Relaxed structures from a DFT study of the aqueous cleavage of the Si-Si bond of SiH(NH2)2-SiH3 (a cluster model of silicon-rich nitride) by HF; 3 further explicit waters

They can include metastable forms and fragments. Learned potentials proposed many of the starting structures.

The reactants' complex (1 F, 15 H, 2 N, 3 O and 2 Si atoms, singlet), relaxed in B3LYP-D4 in a continuum of water:
23
pbc="F F F"
N 0.549 1.219 -0.884
Si -1.233 1.229 -0.41
N -2.181 0.496 -1.613
Si -1.379 0.067 1.622
F 1.138 -1.32 -1.195
O 2.247 -1.259 1.143
O 2.314 1.469 1.378
O -1.18 -2.458 -1.551
H 0.751 1.804 -1.704
H 1.181 1.523 -0.11
H -1.565 2.666 -0.313
H -2.097 -0.512 -1.772
H -2.453 0.998 -2.456
H -0.427 0.626 2.615
H -1.091 -1.374 1.418
H -2.764 0.219 2.137
H 1.844 -1.348 0.231
H 3.119 -1.676 1.082
H 2.34 0.478 1.38
H 1.821 1.706 2.178
H 0.842 0.218 -1.11
H -0.283 -2.054 -1.393
H -1.492 -2.718 -0.672

The products' complex (1 F, 15 H, 2 N, 3 O and 2 Si atoms, singlet), relaxed in B3LYP-D4 in a continuum of water:
23
pbc="F F F"
N 0.439 -3.033 0.465
Si 0.882 -1.1 0.301
N 1.432 0.809 0.201
Si -1.274 2.375 -2.302
F 2.24 -1.375 1.368
O -0.106 -0.753 1.712
O -1.842 1.315 1.876
O -0.472 -0.827 -0.754
H -0.514 -3.183 0.807
H 0.511 -3.511 -0.438
H 1.766 -1.411 -0.879
H 2.245 1.002 0.792
H 1.689 1.071 -0.755
H -0.004 1.872 -2.878
H -2.348 1.371 -2.493
H -1.655 3.639 -2.981
H 1.069 -3.52 1.11
H 0.396 -0.806 2.536
H -1.191 0.568 1.802
H 0.689 1.449 0.497
H -1.089 2.64 -0.855
H -1.59 1.928 1.17
H -1.272 -0.521 -0.305

An intermediate (1 F, 15 H, 2 N, 3 O and 2 Si atoms, singlet), relaxed in B3LYP-D4 in a continuum of water:
23
pbc="F F F"
N -1.645 2.237 -0.185
Si -1.549 0.232 0.282
N -0.963 -0.046 -1.346
Si 0.008 0.652 2.001
F -1.523 -1.479 0.662
O 2.845 -1.795 -0.254
O 1.784 0.493 -1.295
O 0.517 -3.3 0.13
H -0.75 2.642 -0.481
H -2.315 2.419 -0.941
H -2.999 0.343 0.585
H 0.806 0.301 -1.356
H -1.264 0.58 -2.092
H 0.573 2.031 1.984
H 1.147 -0.304 1.922
H -0.631 0.459 3.335
H -1.966 2.791 0.616
H 1.336 -2.767 0.013
H 3.219 -1.554 0.607
H -1.019 -1.009 -1.675
H 2.504 -0.944 -0.629
H 2.068 0.662 -2.206
H -0.181 -2.644 0.322

An intermediate (1 F, 15 H, 2 N, 3 O and 2 Si atoms, singlet), relaxed in B3LYP-D4 in a continuum of water:
23
pbc="F F F"
N 1.006 -1.521 -2.351
Si 0.623 -0.158 -0.886
N 0.406 1.152 0.599
Si -0.882 0.981 -2.305
F -0.851 -1.211 2.384
O 1.321 -0.057 3.226
O -2.363 0.789 1.713
O 0.102 -1.435 0.024
H 1.427 -1.103 -3.188
H 0.18 -2.046 -2.659
H 2.062 0.199 -0.948
H 0.948 0.877 1.435
H 0.739 2.08 0.318
H -2.009 0.077 -2.668
H -0.21 1.382 -3.573
H -1.452 2.204 -1.678
H 1.675 -2.217 -2.005
H 2.041 -0.701 3.159
H -2.567 1.321 2.496
H -0.571 1.261 0.92
H -1.853 0.003 2.056
H -0.271 -1.315 0.949
H 0.497 -0.562 2.978

An intermediate (1 F, 15 H, 2 N, 3 O and 2 Si atoms, singlet), relaxed in B3LYP-D4 in a continuum of water:
23
pbc="F F F"
N 0.515 -1.37 -0.603
Si -0.016 0.027 -1.711
N 0.868 1.269 -0.422
Si -2.141 0.965 -1.336
F -0.717 -1.141 -2.775
O 2.385 -0.897 1.566
O -1.261 -1.454 1.58
O 0.279 0.504 2.159
H 0.635 -2.241 -1.131
H 1.373 -1.215 -0.034
H 0.974 0.455 -2.721
H 1.89 1.18 -0.449
H 0.584 1.135 0.588
H -2.695 1.465 -2.623
H -2.132 2.089 -0.363
H -3.059 -0.09 -0.826
H -0.233 -1.547 0.117
H 3.14 -0.3 1.46
H 1.623 -0.311 1.905
H 0.668 2.242 -0.676
H -0.729 -0.633 1.901
H -2.16 -1.138 1.409
H 0.21 1.004 2.984

An intermediate (1 F, 15 H, 2 N, 3 O and 2 Si atoms, singlet), relaxed in B3LYP-D4 in a continuum of water:
23
pbc="F F F"
N -2.282 -0.294 0.011
Si -0.609 0.482 -0.762
N 0.99 1.377 -1.561
Si 0.484 -1.673 -0.784
F -1.401 2.029 -0.762
O 2.698 0.835 1.155
O -0.782 -0.939 2.779
O -0.009 0.846 0.876
H -2.99 0.435 0.145
H -2.697 -0.997 -0.607
H -1.144 0.216 -2.161
H 1.829 1.308 -0.975
H 0.812 2.376 -1.705
H 1.436 -1.785 -1.939
H -0.503 -2.78 -1.015
H 1.283 -2.127 0.403
H -2.138 -0.738 0.926
H 2.976 -0.087 1.26
H 1.709 0.797 1.123
H 1.226 0.985 -2.478
H -0.418 -0.289 2.128
H -0.171 -1.69 2.748
H -0.301 1.714 1.196

An intermediate (1 F, 15 H, 2 N, 3 O and 2 Si atoms, singlet), relaxed in B3LYP-D4 in a continuum of water:
23
pbc="F F F"
N -0.069 -0.351 -1.226
Si 0.524 -1.718 0.013
N 1.085 -3.206 1.156
Si 1.146 3.125 -0.533
F -0.42 -2.788 -0.796
O -2.905 0.311 -0.632
O -1.189 1.482 1.187
O -0.073 -0.972 1.342
H 0.35 0.573 -1.018
H 0.195 -0.581 -2.19
H 1.916 -1.563 -0.45
H 0.309 -3.633 1.674
H 1.533 -3.957 0.619
H 2.297 3.71 0.28
H 1.995 2.541 -1.661
H 0.741 4.408 -1.252
H -1.095 -0.203 -1.215
H -3.323 0.962 -1.215
H -0.489 -0.071 1.297
H 1.77 -2.899 1.856
H -0.497 2.03 0.687
H -1.356 1.956 2.017
H -2.447 0.843 0.059
